formula & symmetry & case & theory & remark & result \\
\hline
ordered Ba0.5Sr0.25Ca0.25 & #216 & Sc_Ca, on 1 of 8 sublattice sites & GGA-PBEsol & - & near-Fermi-level density of states (DOS, window half-width ≈ 0.4 eV) 1.457 states/eV per atom \\
B4Y & #127 & S_B (site 2 of 3), S doping level: 6.25% & SCAN & - & near-Fermi-level density of states (DOS, window half-width ≈ 0.4 eV) 0.155 states/eV per atom \\
Ni2Ge & P63/mmc & Cr substituting for Ge, 16.7% Cr & HSE & doubtful: the cells may be in different spin or electronic states, so their differences needn't come from the stated change & near-Fermi-level density of states (DOS, window half-width ≈ 0.4 eV) 0.326 states/eV per atom; cell spin magnetic moment 8.428 μ_B \\
Ba2Cd4Ge3Li4Si & #8 & - & OFR2 & - & near-Fermi-level density of states (DOS, window half-width ≈ 0.4 eV) 0.245 states/eV per atom \\
Al2Ti & #194 & neutral V_Al (site 2 of 2), 36-atom simulation cell & r²SCAN & - & near-Fermi-level density of states (DOS, window half-width ≈ 0.4 eV) 0.589 states/eV per atom \\
MoSeTe3Zr & #156 & Sb_Te (site 3 of 3), on 1 of 12 sublattice sites & HSE03 & - & near-Fermi-level density of states (DOS, window half-width ≈ 0.4 eV) 0.335 states/eV per atom \\
Bi2HfMgPt2 & #122 & - & r²SCAN-L & - & near-Fermi-level density of states (DOS, window half-width ≈ 0.4 eV) 0.119 states/eV per atom \\
CrRh3 & #221 & Ga_Rh, on 1 of 24 sublattice sites & r²SCAN & doubtful & near-Fermi-level density of states (DOS, window half-width ≈ 0.4 eV) 0.980 states/eV per atom; spin polarisation near the Fermi level 24.10 %; largest on-site spin moment 2.840 μ_B \\
γ-AlTi & #123 & Zr_Al, on 1 of 16 sublattice sites & HSEsol & - & near-Fermi-level density of states (DOS, window half-width ≈ 0.4 eV) 0.623 states/eV per atom \\
Se7TeTi2Zr2 & #6 & - & r²SCAN+rVV10 & - & near-Fermi-level density of states (DOS, window half-width ≈ 0.4 eV) 0.239 states/eV per atom \\
CuInPd4 & #12 & - & r²SCAN & - & near-Fermi-level density of states (DOS, window half-width ≈ 0.4 eV) 0.480 states/eV per atom \\
Al5LaY4 & #123 & neutral V_Y (site 1 of 2), 40-atom simulation cell & DFT-LDA & - & near-Fermi-level density of states (DOS, window half-width ≈ 0.4 eV) 0.599 states/eV per atom \\
Au2BaMg2 & #139 & neutral V_Au, 25-atom simulation cell & r²SCAN & - & near-Fermi-level density of states (DOS, window half-width ≈ 0.4 eV) 0.496 states/eV per atom \\
SrZn3Ga9 & P-1 & neutral H interstitial, 26-atom cell & r²SCAN+SOC & - & near-Fermi-level density of states (DOS, window half-width ≈ 0.4 eV) 0.303 states/eV per atom \\
BaLa5Sb6 & #12 & K_La (site 3 of 3), on 1 of 15 sublattice sites & HSE & - & near-Fermi-level density of states (DOS, window half-width ≈ 0.4 eV) 0.507 states/eV per atom \\
calcite-type TiBO3 & R-3c & Mn substituting for Ti, 1 in 8 & r²SCAN & doubtful: the cells may differ in a second way, such as a distortion that only some of them made, so their differences needn't come from the stated change & near-Fermi-level density of states (DOS, window half-width ≈ 0.4 eV) 0.228 states/eV per atom \\